Cs4Pb4I3Cl9 [Pm], +3% biaxial strain in the (100) plane, other dimensions held
functional: r²SCAN
hole effective mass mh* harmonically averaged over directions: 2.005 m_0
strain energy: 5.577 meV atom⁻¹
mean in-plane normal stress in the tension-positive convention: 0.852 GPa

barium stannate (BaSnO3) [Pm-3m], at p = 12 GPa
functional: r²SCAN
Hill shear modulus: 123.0 GPa
polycrystalline Young's modulus (Hill): 309.7 GPa
elastic constant C11: 393.0 GPa
elastic constant C12: 125.0 GPa
elastic constant C44: 116.1 GPa
experiment: BaSnO3 (Pm-3m) at ambient pressure: shear modulus = 99.9 GPa (ceramic, 298 K, 95% dense); BaSnO3 (cubic, Pm-3m) at ambient pressure: Young's modulus = 244 GPa (ceramic, 298 K, about 95% dense)

Mg3S2Se [P63mc], at p = 2 GPa
functional: TM
calculated band gap Eg: 3.29 eV

VTiGe2 [Pmm2], (100) plane strained biaxially by +3%, remaining dimensions unchanged
functional: r²SCAN
DOS within ~0.2 eV of EF: 0.630 states/eV per atom
Fermi velocity averaged over the Fermi surface: 4.278 10⁵ m/s
strain energy: 26.39 meV atom⁻¹
mean in-plane normal stress in the tension-positive convention: 9.076 GPa

Ag3Rh3Ru2 [Pmm2]
functional: GGA-PBEsol
crystallographic density Dx: 11.88 g/cm^3
mean nearest-neighbor separation: 2.677 Å
cell length a: 4.435 Å
b: 5.459 Å
cell length c: 4.816 Å
average Rh-site bond length (12 nearest neighbors): 2.735 Å

SnPdV6 [P3]
functional: r²SCAN
DOS within ~0.4 eV of EF: 1.164 states/eV per atom

PbNiH6 [R-3m]
functional: TASK
calculated Eg^dir: 3.163 eV

Sr2Fe2O5 [Pbcm], +1.6% uniaxial strain along [010], other dimensions held
functional: r²SCAN
magnetic moment: 1.06 Bohr magnetons per atom

B4SbAsP2 [Pm], +3% shear deformation between [010] and [001]
functional: TASK
hole effective mass mh* harmonically averaged over directions: 0.285 m_0

Al5CoNi4 [P4/mmm]
functional: GGA-PBEsol
DOS within ~0.2 eV of EF: 0.461 states/eV per atom

iodine trifluoride (IF3) [P-1]
functional: r2SCAN+D3(BJ)
hole effective mass mh* harmonically averaged over directions: 1.525 m_0

C6H11NS5 [P1]
functional: r2SCAN+D3(BJ)
ΔEf: -0.08 eV atom⁻¹